Q: What does r2SCAN with HSE06 band edges give for the S_Hg defect in ordered Mg0.8Hg0.2S (space group No. 160) (remark: further charges may be stable)?
A: The transition level above valence band (+2/+1) is 0.14 eV, the transition level below conduction band (+2/+1) is 2.15 eV, the transition level above valence band (+1/0) is 0.66 eV, the transition level below conduction band (+1/0) is 1.63 eV, the transition level above valence band (0/-2) is 1.52 eV and the transition level below conduction band (0/-2) is 0.76 eV.

Task: estimate the r2SCAN+rVV10 result for a Ba4P2O(101) slab (space group No. 139) (outermost layer a half-occupied layer of BaO, subsurface Ba).
Answer: calculated gap at face 0.92 eV

Task: estimate the DFT-HSE06 result for As on Ge's site next to F on O's site in rutile GeO2 (space group P42/mnm) (remark: shallow levels aren't counted).
Answer: highest stable charge 2 e and lowest stable charge 0 e

Q: What does DD-RSH-CAM give for the Bi_Se defect in bismuth oxyselenide (space group No. 15) (remark: further charges may be stable)?
A: The transition level above valence band (+3/+1) is 1.29 eV, the transition level below conduction band (+3/+1) is 0.36 eV, the transition level above valence band (+1/-1) is 1.31 eV and the transition level below conduction band (+1/-1) is 0.34 eV.

Q: What does r2SCAN+rVV10 give for a Bi2BaS4(100) slab (space group No. 63) (outermost layer Bi2BaS4, subsurface Bi2BaS4)?
A: The tensile surface stress averaged over directions is 1.0 N/m.

Task: estimate the r2SCAN+rVV10 result for a SnCa2Se3(011) slab (space group No. 71) (outermost layer a half-occupied layer of Sn, subsurface Se).
Answer: surface energy 0.5 J/m2

Q: What does DFT-r2SCAN give for an AlCu3(101) slab (space group No. 139) (outermost layer Cu, subsurface Al)?
A: The work function is 4.2 eV.

Q: What does r2SCAN+rVV10 give for the (001) surface of AsO2 (space group Pnma) (ending in 2 O (out of AsO2) over As, As (out of AsO2), 2 O, 2 O, AsO2, As, As and AsO2, from the bulk band edges)?
A: The electron affinity is 3.3 eV.

Q: What does DFT-r2SCAN give for Cd2Si2AsP3 (space group No. 5)?
A: The energy above hull is 3 meV/atom, the cohesive energy is 3.33 eV/atom and the density is 4.26 g/cm³.

Task: estimate the r2SCAN+rVV10 with HSE06 band edges result for the Al_Mg defect in MgSr2Sb2 (space group No. 36) (at the chemical potential limit most favorable to the defect).
Answer: formation energy with Fermi level in mid gap 0.25 eV

Task: estimate the r2SCAN+rVV10 result for a GeAs2Se4(10-14) slab (space group No. 166) (outermost layer Se, subsurface As).
Answer: surface energy 0.3 J/m2

Q: What does DFT-r2SCAN give for a Ni2BaS4(100) slab (space group No. 11) (outermost layer S, subsurface S and 2 Ni, from the bulk band edges)?
A: The electron affinity is 4.7 eV.

Q: What does DFT-HSE06 give for Sb on Sn's site in 2H-SnS2 (space group P-3m1)?
A: The zero phonon line (hole capture at charge 0) is 1.59 eV, the relaxation energy (hole capture at charge 0) is 0.48 eV, the mean phonon energy (hole capture at charge 0) is 34 meV, the lower bound on the Huang Rhys factor (hole capture at charge 0) is 14.3, the classical barrier to nonradiative capture (hole capture at charge 0) is 0.64 eV and the emission peak if radiative (hole capture at charge 0) is 1.11 eV.

Q: What does r2SCAN+rVV10 give for a Sb4P6Se18(100) slab (space group No. 14) (outermost layer 2 Se, subsurface Se)?
A: The surface energy is 0.4 J/m2.

Task: estimate the DFT-HSE06 result for a Ru4ThP12(211) slab (space group No. 204) (outermost layer P, subsurface ThRu (out of ThRu2) and P, from the bulk band edges).
Answer: ionization energy 4.2 eV

Q: What does DFT-r2SCAN give for an InAg2La(111) slab (space group No. 225) (outermost layer La, subsurface Ag and, on the other side, outermost layer Ag, subsurface In)?
A: The mean surface energy is 0.97 J/m² and the mean tensile surface stress averaged over directions is 2.2 N/m.

Task: estimate the DFT-r2SCAN result for a RuLaSi3(001) slab (space group No. 107) (outermost layer La, subsurface Si and, on the other side, outermost layer Ru, subsurface 2 Si).
Answer: mean surface energy 1.71 J/m² and mean tensile surface stress averaged over directions 1.8 N/m

Q: What does r2SCAN with HSE06 band edges give for the Li_Sr defect in Zr7Sr2O16 (space group No. 148) (at the chemical potential limit most favorable to the defect)?
A: The formation energy with Fermi level at valence band top (charge +2) is -0.27 eV, the formation energy with Fermi level at valence band top (charge +1) is 0.71 eV and the formation energy with Fermi level at valence band top (charge -1) is 3.33 eV.

Task: estimate the DFT-HSE06 result for the Al_Hf defect in HfLiRbS3 (space group No. 63).
Answer: transition level above valence band (+1/-1) 0.75 eV and transition level below conduction band (+1/-1) 1.76 eV

Q: What does DFT-HSE06 give for a HgAg2SiTe4(001) slab (space group No. 121) (outermost layer a half-occupied layer of Ag, subsurface 2 Te, from the bulk band edges)?
A: The electron affinity is 4.3 eV.

Q: What does DFT-r2SCAN give for a Th3P4-type Nd3S4(110) slab (outermost layer a half-occupied layer of Nd, subsurface S)?
A: The work function is 2.6 eV.

Task: estimate the CCSD(T) embedded in RPA+ result for interstitial K diffusion in hexagonal boron nitride (1+ charge state) (remark: this method missed its lab check).
Answer: migration barrier (within the (0 0 1) plane) 0.17 eV

Task: estimate the DFT-r2SCAN result for an Al2GdSi2(10-11) slab (space group No. 164) (outermost layer Al, subsurface Si).
Answer: outer atoms move out from slab middle (Al) -0.44 Å

Q: What does r2SCAN with HSE06 band edges give for the C_P defect in MgSiAsP (space group No. 24) (at the chemical potential limit most favorable to the defect)?
A: The formation energy with Fermi level at valence band top (charge +1) is 3.26 eV, the formation energy with Fermi level at valence band top (charge 0) is 3.09 eV and the formation energy with Fermi level at valence band top (charge -1) is 3.23 eV.